First-principles data

ωB97M-V//ωB97X-D3(BJ) gives the dissociative attachment process e + ZrHF₂ → F⁻ + ZrHF in the gas phase (remark: not checked against measurements) an Eth (thermochemical, 0 K) of 3.60 eV. PBE0-D3(BJ)//ωB97X-D3(BJ) predicts that the Ge(OH)₂⁺ + Cl + 2e⁻ channel in electron ionization of gaseous GeCl(OH)₂ (remark: not checked against measurements) has an Eth (thermochemical, 0 K) of 11.55 eV. CCSD(T)//ωB97X-D3(BJ) gives the gas-phase dissociative electron attachment e⁻ + SbH2(NMe2) → SbH(NMe2) + H⁻ (remark: not checked against measurements) an Eth (thermochemical, 0 K) of 1.94 eV. B2GP-PLYP-D3(BJ)//ωB97X-D3(BJ) predicts that the gas-phase dissociative electron attachment e⁻ + PH2(NMe2) → PH(NMe2)⁻ + H (remark: not checked against measurements) has an Eth (thermochemical, 0 K) of 2.40 eV. CCSD(T)//ωB97X-D3(BJ) gives the gas-phase dissociative ionization e⁻ + BH3(PMe3) → BH3 + PMe3⁺ + 2 e⁻ (remark: not checked against measurements) an Eth (thermochemical, 0 K) of 9.46 eV. ωB97M-V//ωB97X-D3(BJ) gives the gas-phase dissociative ionization e⁻ + FeCpCl(CO)2 → FeCp(CO)2 + Cl⁺ + 2 e⁻ (remark: not checked against measurements) an Eth (thermochemical, 0 K) of 16.06 eV. ωB97M-V//ωB97X-D3(BJ) gives the ionizing collision of an electron with a free SnF(OH)₃ molecule producing Sn(OH)₃ + F⁺ + 2e (remark: not checked against measurements) an Eth (thermochemical, 0 K) of 22.23 eV. PBE0-D3(BJ)//ωB97X-D3(BJ) predicts that dissociative ionization of gaseous Fe(OAc)₂ by electron impact to give Fe(OAc), rearranged OAc⁺ and 2 outgoing electrons (remark: not checked against measurements; a ground state's spin is unsure) has an Eth (thermochemical, 0 K) of 12.55 eV. r2SCAN-D4//ωB97X-D3(BJ) predicts that dissociative ionization of gaseous InCl₂(OCH₂CF₃) by electron impact to give InCl₂, rearranged OCH₂CF₃⁺ and 2 outgoing electrons (remark: not checked against measurements) has an Eth (thermochemical, 0 K) of 10.86 eV. ωB97M-V//ωB97X-D3(BJ) predicts that the gas-phase dissociative ionization e⁻ + LaCl3(OMe2) → LaCl3 + Me2O⁺ + 2 e⁻ (remark: not checked against measurements) has an Eth (thermochemical, 0 K) of 10.94 eV. ωB97M-V//ωB97X-D3(BJ) predicts that the gas-phase dissociative electron attachment e⁻ + SiCl4(NHMe2) → SiCl3(NHMe2) + Cl⁻ (remark: not checked against measurements) has an Eth (thermochemical, 0 K) of 0.66 eV. r2SCAN-D4//ωB97X-D3(BJ) gives the gas-phase dissociative ionization e⁻ + CrO2HEt → Cr(O)HEt + O⁺ + 2 e⁻ (remark: not checked against measurements; the double hybrid and the other functionals disagree) an Eth (thermochemical, 0 K) of 19.48 eV. CCSD(T)//ωB97X-D3(BJ) gives the gas-phase dissociative ionization e⁻ + iPr-fmd → (CH3)2CHNCHNC(CH3)2⁺ + H + 2 e⁻ (parent molecule: the neutral radical of the N,N'-diisopropylformamidinato ligand) (remark: not checked against measurements) an Eth (thermochemical, 0 K) of 9.66 eV. B2GP-PLYP-D3(BJ)//ωB97X-D3(BJ) gives the AsH₂⁺ + Br + 2e⁻ channel in electron ionization of gaseous AsH₂Br (remark: not checked against measurements) an Eth (thermochemical, 0 K) of 11.91 eV. B2GP-PLYP-D3(BJ)//ωB97X-D3(BJ) gives the gas-phase dissociative electron attachment e⁻ + AlMe2(NHMe) → AlMe(NHMe) + CH3⁻ (remark: not checked against measurements) an Eth (thermochemical, 0 K) of 3.53 eV. r2SCAN-D4//ωB97X-D3(BJ) gives the polar dissociation of an isolated IrOF molecule to IrF⁺ and O⁻ by electron impact (remark: not checked against measurements; includes a large, rough spin-orbit shift) an Eth (thermochemical, 0 K) of 14.05 eV.